We ran DFT (PBEsol) on cubic ordered SnTe0.75Se0.25 [Pm-3m] and found that its calculated bandgap is 0.00 eV.
When P on the O site (P_{O}) (site 4 of 4) in triclinic K6CuSi2O8 [P-1] (1 out of 16) is calculated with HSE06 hybrid DFT (remark: doubtful: two programs disagree under PBEsol), the ΔE_sub is 5.32 eV.
When the (110) surface plane of tetragonal RbAuC2 [P4/mmm] (slab thickness = 6.3 Å) is calculated with r2SCAN meta-GGA, the ionization potential (IP) is 4.75 eV.
We ran MACE-MPA-0 (machine-learned potential) on Au on the Hg site (Au_{Hg}) in rhombohedral HgRhF6 [R-3] (1 out of 4) and found that its ΔE_sub is 1.93 eV.
We ran DFT-LDA on the (100) surface plane of monoclinic TaIrO4 [C2/m] (slab thickness = 17.8 Å) and found that its calculated smallest direct gap is 0.656 eV.
We ran DFT (PBEsol) on the (11-20) surface of Cd4HgSTe4 [R3m] (6.8 Å film) and found that its ionization potential (IP) is 5.26 eV.
When La4Al3FeC4N4 [I-42m] is calculated with MACE-MPA-0 (machine-learned potential), the Voigt–Reuss–Hill shear modulus is 59.65 GPa, the polycrystalline Young's modulus (Hill) is 154.0 GPa, the highest Γ-point phonon frequency of the simulation cell is 909.4 1/cm, the Poisson's ratio (Hill) is 0.291, the longitudinal sound speed in the polycrystalline material is 5.677 km/s and the S-wave velocity of the polycrystalline material is 3.082 km/s.
We ran DFT (PBEsol) on a free-standing 2D crystal of monoclinic SbSeO [C2] (1-layer slab) and found that its direction-averaged hole mass mh (harmonic mean) is 0.272 m_0.
We ran SevenNet-0 (machine-learned potential) on the (110) surface plane of tetragonal Ti4RhAg [P4/mmm] (slab thickness = 4.2 Å) and found that its surface energy σ is 1.52 J/m^2.
We ran DFT (PBEsol) on orthorhombic Fe4PdNi5 [Pmmm] and found that its cell volume per atom is 11.2 Å³/atom.
We ran optB88-vdW on a neutral Sb vacancy (V_{Sb}) in orthorhombic In3AlAs3Sb [Pmm2] (32-atom supercell, referenced to the pure elements) (remark: doubtful: it includes the strain energy of another functional's geometry) and found that its energy of formation is 2.41 eV.
When the (001) surface plane of monoclinic Cr2Rh5 [C2/c] (slab thickness = 13.5 Å) is calculated with DFT (PBEsol), the total magnetic moment per atom is 0.14 μ_B/atom.